First-principles data

Au1 Sr6 Zn1 (space group No. 139) by r²SCAN (remark: metallic, and in good metals electrons carry most of the heat) → bulk over shear modulus 1.67, longitudinal sound speed 2.94 km/s, transverse sound speed 1.70 km/s, mean sound speed 1.89 km/s, Debye temperature 163 K, minimum lattice thermal conductivity 0.30 W/(m K)